Simulation summary

HSE06 hybrid DFT run on Au2Cu3AgIn8 in P1 (remark: doubtful: it includes the strain energy of another functional's geometry) finished: mixing enthalpy with respect to C2/m AuAg2In4 and C2/m AuCu2In4 = 6.495 meV per atom